With DFT (r2SCAN), we obtain for CdHgSi2P4 (#82) (on the lattice of MgHgSi2P4) a harmonic average of the effective mass of holes over crystal directions of 0.278 mₑ.
Calculations on NiSeO3 (Pnma) with hybrid DFT (HSE06) (remark: not the ground state) yield a harmonic average of the effective mass of holes over crystal directions of 2.603 mₑ and a largest local magnetic moment (spin contribution) of 1.770 Bohr magnetons. As measured, it has an ordered moment of 2.11 μB (perovskite, for Ni, 2.3 K, neutron powder diffraction).
With DFT-PBEsol, we obtain for Be3CdHg3S7 (#160) (-1% uniaxial strain along [0001]) a harmonic average of the effective mass of holes over crystal directions of 0.251 mₑ, an E(ε) − E(0) of 0.782 meV/atom and a σ_uniaxial (tensile > 0) of -1.194 GPa.
Calculations on Ba2BiBr (#166) with DFT (r2SCAN) yield a harmonic average of the effective mass of holes over crystal directions of 0.573 mₑ, a G_Hill of 12.39 GPa, an isotropic Young's modulus in the Voigt–Reuss–Hill (VRH) scheme of 31.10 GPa, an elastic modulus C11 of 42.96 GPa and an elastic modulus C12 of 14.68 GPa.
Calculations on MgGeO3 (magnesium metagermanate) (#99) with rev-vdW-DF2 (remark: doubtful) yield a harmonic average of the effective mass of holes over crystal directions of 1.188 mₑ.
With DFT-PBEsol, we obtain for Mg2Cd3S5 (#119) a harmonic average of the effective mass of holes over crystal directions of 0.465 mₑ.
With r2SCAN+D3(BJ), we obtain for Cu3PO4 (copper(I) phosphate) (#164) (remark: doubtful) a harmonic average of the effective mass of holes over crystal directions of 2.544 mₑ.
With DFT (LDA), we obtain for Xe (xenon) (#225) (at 4.5 GPa) a harmonic average of the effective mass of holes over crystal directions of 0.764 mₑ.
With r2SCAN+rVV10, we obtain for Sn2CdO2I2 (#12) a harmonic average of the effective mass of holes over crystal directions of 0.806 mₑ, a G_Hill of 15.00 GPa, an isotropic Young's modulus in the Voigt–Reuss–Hill (VRH) scheme of 38.04 GPa and a Poisson's ratio (Hill) of 0.268.
With DFT-PBEsol, we obtain for SnCdO2 (#11) a harmonic average of the effective mass of holes over crystal directions of 0.851 mₑ.
Calculations on SrTaNO2 (#26) (+2% uniaxial strain along [010]) with TPSS yield a harmonic average of the effective mass of holes over crystal directions of 0.670 mₑ, an optical transition energy (median) of 5.682 eV, an E(ε) − E(0) of 3.668 meV/atom and a σ_uniaxial (tensile > 0) of 4.483 GPa.
Calculations on CsSnBiBr6 (#163) with DFT (r2SCAN) yield a harmonic average of the effective mass of holes over crystal directions of 6.375 mₑ and an energy relative to the P312 ordering of -0.127 meV/atom.
Calculations on HgZn4S3Se2 (#44) with vdW-DF-cx yield a harmonic average of the effective mass of holes over crystal directions of 0.268 mₑ.
With DFT (r2SCAN), we obtain for Y4Hf3Zr3O18 (Cm) (at 5 GPa) (remark: doubtful) a harmonic average of the effective mass of holes over crystal directions of 1.309 mₑ.
Calculations on In3Y4BN8 (P3m1) (at 2.5 GPa) with DFT-PBEsol (remark: doubtful: the gap is so narrow that the bands may be inverted) yield a harmonic average of the effective mass of holes over crystal directions of 4.284 mₑ.
With MGGAC, we obtain for AtIBr2 (#36) (at 2 GPa) a harmonic average of the effective mass of holes over crystal directions of 1.296 mₑ.
Calculations on YScIn2N4 (#160) with DFT-PBEsol yield a harmonic average of the effective mass of holes over crystal directions of 0.416 mₑ.
With DFT (r2SCAN), we obtain for LaYO3 (lanthanum yttrium oxide) (#74) (-1% biaxial strain in the (100) plane) a harmonic average of the effective mass of holes over crystal directions of 1.142 mₑ, an E(ε) − E(0) of 2.914 meV/atom and a mean in-plane stress σ∥ (positive = tensile) of -2.858 GPa.
With r2SCAN+rVV10+SOC, we obtain for C6F4I2 (#14) (+2% biaxial strain in the (001) plane, other dimensions held) a harmonic average of the effective mass of holes over crystal directions of 1.950 mₑ.
With GLLB-SC, we obtain for Mg4SiGe3P2As6 (#1) a harmonic average of the effective mass of holes over crystal directions of 0.280 mₑ.
With rMS-RPBEl, we obtain for Ba3SrGe2O6 (#164) (+2% biaxial strain in the (10-10) plane, other dimensions held) a harmonic average of the effective mass of holes over crystal directions of 1.028 mₑ.
Calculations on K3AsS4 (potassium thioarsenate) (#217) with v2-sregTM yield a harmonic average of the effective mass of holes over crystal directions of 1.567 mₑ.
Calculations on LaCdSbS (R-3m) with DFT-PBEsol yield a harmonic average of the effective mass of holes over crystal directions of 0.412 mₑ.
Calculations on PbSnMgTe3 (#15) (C2 order with 71% unlike pairs) with AK13 yield a harmonic average of the effective mass of holes over crystal directions of 0.144 mₑ.
With DFT (r2SCAN), we obtain for Al3GaO4 (#5) (-1% biaxial strain in the (001) plane) a harmonic average of the effective mass of holes over crystal directions of 1.101 mₑ, an optical transition energy (median) of 7.541 eV, an E(ε) − E(0) of 2.878 meV/atom and a mean in-plane stress σ∥ (positive = tensile) of -3.381 GPa.
Calculations on CuH3NBr (#4) with DFT-PBEsol (remark: doubtful) yield a harmonic average of the effective mass of holes over crystal directions of 1.806 mₑ.
Calculations on Li10Zn4O9 (P42/nmc) (+0.5% biaxial strain in the (001) plane) with DFT (r2SCAN) yield a harmonic average of the effective mass of holes over crystal directions of 1.938 mₑ, an E(ε) − E(0) of 0.288 meV/atom and a mean in-plane stress σ∥ (positive = tensile) of 0.979 GPa.
Calculations on NaLaTi2O6 (sodium lanthanum titanate) (#123) with mBJ (remark: doubtful) yield a harmonic average of the effective mass of holes over crystal directions of 1.659 mₑ.
Calculations on C4H3RuO4P (#9) with HSE06+D3 (remark: doubtful) yield a harmonic average of the effective mass of holes over crystal directions of 7.941 mₑ.
Calculations on Mg2HfGeO6 (#146) with hybrid DFT (HSE06) (remark: doubtful) yield a harmonic average of the effective mass of holes over crystal directions of 1.586 mₑ.
Calculations on C4Cl6 (#12) with PBEsol+D3(BJ) yield a harmonic average of the effective mass of holes over crystal directions of 2.142 mₑ.
Calculations on YAgSe2 (#12) (+3% biaxial strain in the (100) plane) with DFT-PBEsol yield a harmonic average of the effective mass of holes over crystal directions of 0.391 mₑ, an E(ε) − E(0) of 10.61 meV/atom and a mean in-plane stress σ∥ (positive = tensile) of 2.328 GPa.